Calculated properties

We ran r²SCAN+rVV10 on the (112̄0) C₂Si surface (space group P3m1, No. 156) (8.8 Å film) and found that its ionization potential (IP) is 5.04 eV.
When the (100) α-cadmium sulfate surface (space group Pmn2₁, No. 31) (16.3 Å film) is calculated with r²SCAN+D3(BJ), the ionization potential (IP) is 7.92 eV.
When the (110) ordered Mg₀.₅Zn₀.₅O surface (space group P4/mmm, No. 123) (6.4 Å film) is calculated with PBE+D3, the ionization potential (IP) is 4.59 eV.
When the (0001) surface of beta-Si3N4 (space group P63/m) (5.8 Å film) is calculated with DFT (PBEsol), the ionization potential (IP) is 6.22 eV.
When the (110) half-Heusler NbRuSb surface (10.9 Å film) is calculated with r2SCAN meta-GGA, the ionization potential (IP) is 4.17 eV.
We ran vdW-DF-cx on the (100) Ga₂AlAs₂Sb surface (space group I4̄m2, No. 119) (8.4 Å film) and found that its ionization potential (IP) is 4.73 eV.
We ran DFT-LDA on the (11-20) surface of In2AlP2As (space group P3m1) (4.2 Å film) and found that its ionization potential (IP) is 5.70 eV.
We ran DFT (PBEsol) on the (112̄0) ordered Cd₀.₈Zn₀.₂Te surface (space group R3m, No. 160) (9.1 Å film) and found that its ionization potential (IP) is 5.28 eV.